According to r²SCAN+U, rhombohedral Ba2CeFe2O6 (R-3m) has an enthalpy of formation of -2.6 eV per atom.
At the DFT (r2SCAN) level, Cu<sub>2</sub>Au<sub>8</sub>Al (C2/m, monoclinic) shows a L* (CIELAB colour) of 84, a CIELAB red-green coordinate a* of 5, a CIE 1976 b* coordinate of 16 and a CIE 1976 a,b chroma of 16.
At the r²SCAN+rVV10 level, CaLa<sub>2</sub>ScTe<sub>4</sub> (P2/m, monoclinic) shows an abs(C<sub>Q</sub>) for Sc of 0.908 MHz and a highest nuclear quadrupole resonance frequency of scandium of 0.189 MHz.
At the r²SCAN+rVV10 level, BiAuS<sub>2</sub> (P1, triclinic) shows a number of electrons in occupied 6s states per Bi atom of 2.0, an occupied Bi 6s band center relative to the valence band maximum of -10.53 eV, a number of electrons in occupied 6p states per Bi atom of 2.3, a number of electrons in occupied 5d states per Au atom of 9.5, an occupied Au 5d band center relative to the valence band maximum of -3.75 eV and a number of electrons in occupied 3p states per S atom of 4.6.
According to DFT (r2SCAN), Ta3Ge2 (P4/mbm) has a plasma frequency ω<sub>p</sub> of 3.92 eV, a Fermi-surface rms average of v<sub>F</sub> of 4.29 ×10⁵ m/s, a bulk resistivity × electron mean free path of 15.3 ×10⁻¹⁶ Ω m², a smallest principal plasma frequency of 3.02 eV, a largest intraband plasma frequency of 4.30 eV and a ρλ along the most favorable axis of 13.5 ×10⁻¹⁶ Ω m².
According to DFT (r2SCAN), LaGdOs<sub>2</sub>P<sub>2</sub>O<sub>2</sub> (P4mm, tetragonal) has an enthalpy of formation of -2.1 eV per atom.
At the DFT (r2SCAN) level, La<sub>2</sub>Au<sub>3</sub>Zn (Fmmm, orthorhombic) shows a number of electrons in occupied 3d states per Zn atom of 10 and a Zn 3d-band center vs. E<sub>F</sub> (occupied states) of -7.56 eV.
At the DFT (r2SCAN) level, IrPt<sub>5</sub> (C2/m, monoclinic) shows an unscreened Drude plasma energy of 6.39 eV, a minimum Drude plasma frequency over polarization directions of 5.43 eV, a negative of the ratio of the real to the imaginary part of the permittivity at 633 nm of 1.1, a solar absorptance of an opaque sample of 19 %, a light transmittance τ<sub>v</sub> of a 10 nm layer of 15 % and a width of the hyperbolic region of 0.00 eV.
According to r²SCAN+rVV10, Mg<sub>4</sub>MnTe<sub>4</sub>Se (I-4, tetragonal) has a G of 13.6 GPa, a tensile modulus of 36.7 GPa, a ν of 0.35, a density ρ of 3.92 g/cm^3, a B of 41.6 GPa and a universal anisotropy of 1.0.
According to DFT (r2SCAN), Pt<sub>2</sub>AgB (R-3m, rhombohedral) has a volume-specific absorption cross-section σ<sub>abs</sub>/V of a small sphere in H₂O (400–700 nm) of 21 μm²/μm³ and a volume-specific absorption cross-section σ<sub>abs</sub>/V of a small sphere in H₂O (700–1350 nm) of 4.6 μm²/μm³.
According to r²SCAN+U, Hg2Mn3O8 (C2/m) has an enthalpy of formation of -1.4 eV per atom.
At the DFT (r2SCAN) level, Ta<sub>2</sub>W<sub>4</sub>Mo (R-3m, rhombohedral) shows a Fermi-level density of states g(E<sub>F</sub>) in the presence of SOC of 0.36 per eV per atom.
According to r²SCAN + spin-orbit coupling, RbAlF<sub>4</sub> (I4/mcm, tetragonal) has a VB spin splitting of 0.00 meV, a spin-splitting coefficient α<sub>VB</sub> of 0.00 eV Å, a spin splitting of the conduction band of 0.00 meV and a SOC-induced spin-splitting parameter α (conduction band) of 0.00 eV Å.
At the r²SCAN+U level, La<sub>2</sub>CoGaO<sub>6</sub> (R-3, rhombohedral) shows a G of 74.1 GPa, a tensile modulus of 197 GPa, a ν of 0.33, a density ρ of 7.34 g/cm^3, a B of 194 GPa and a universal anisotropy of 1.1.
At the r²SCAN+rVV10 level, C<sub>2</sub>H<sub>10</sub>N<sub>12</sub>O (P-1, triclinic) shows an electron DOS mass m<sub>de</sub> of 9.6 m₀, a N<sub>C</sub> (300 K) of 7.4e+20 per cm³, a CB1–CB2 separation of 0.00 eV, a hole effective mass m<sub>h</sub>* of 7.7 m₀, a hole DOS effective mass of 7.0 m₀ and an effective density of states at the valence band edge at room temperature of 4.6e+20 per cm³.
According to r²SCAN+rVV10, CsAuTe<sub>3</sub> (C2/c, monoclinic) has a number of electrons in occupied 5p states per Cs atom of 6.0, an occupied Cs 5p band center relative to the valence band maximum of -8.53 eV, a number of electrons in occupied 5d states per Au atom of 9.7, an occupied Au 5d band center relative to the valence band maximum of -3.77 eV, a number of electrons in occupied 5s states per Te atom of 1.9 and an occupied Te 5s band center relative to the valence band maximum of -10.97 eV.
At the DFT (r2SCAN) level, ThCu<sub>5</sub>In (Pnma, orthorhombic) shows a density of states at the Fermi level of 0.36 per eV per atom.
According to DFT (r2SCAN), Ba<sub>2</sub>ZnIn<sub>7</sub> (P-4m2, tetragonal) has an interband part of Im ε(ω) at a photon energy of 3 eV of 14 and an interband part of Im ε(ω) at a photon energy of 5 eV of 4.1.
According to r²SCAN+rVV10 shifted to the HSE06 gap, Li2PbPuCl8 (P-1) has a static refractive index n(0) of 1.86, an ε<sub>inf</sub> of 3.46, a 589 nm refractive index of 1.94, a long-wavelength birefringence of 0.111, an optical birefringence at 589 nm of 0.152 and a direct optical absorption onset E<sub>onset</sub> at 1 μm⁻¹ of 2.34 eV.
According to DFT (r2SCAN), SrPt<sub>4</sub>In (F-43m, cubic) has a G of 45.9 GPa, a tensile modulus of 125 GPa, a ν of 0.36, a density ρ of 14.4 g/cm^3, a B of 147 GPa and a universal anisotropy of 0.13.
According to DFT (r2SCAN), La5Ag2In (I4/mcm) has a first-neighbor distance r(Ag–Ag) of 3.11 Å, a minimum La–Ag interatomic distance of 3.22 Å and a minimum La–In interatomic distance of 3.44 Å.
According to DFT (r2SCAN), Na<sub>2</sub>EuF<sub>6</sub> (Amm2, orthorhombic) has an atomic volume of 12 Å³ per atom.
According to r²SCAN+rVV10 shifted to the HSE06 gap, La<sub>4</sub>N<sub>2</sub>Te<sub>2</sub>S (C2/m, monoclinic) has an index of refraction along b at a wavelength of 589 nm of 2.59, a refractive index at 589 nm at 9° to the c axis of 2.96 and a refractive index at 589 nm nearly normal to the bc plane of 3.16.
According to DFT (r2SCAN), Sr<sub>4</sub>AlTaO<sub>8</sub> (Cmmm, orthorhombic) has an aluminum electric field gradient (V<sub>zz</sub>) of -0.74 ×10²¹ V/m², a η of the EFG at Al of 0.01, an abs(C<sub>Q</sub>) for Al of 2.64 MHz, a highest nuclear quadrupole resonance frequency of aluminum of 0.791 MHz, a tantalum electric field gradient (V<sub>zz</sub>) of 9.96 ×10²¹ V/m² and a η of the EFG at Ta of 0.12.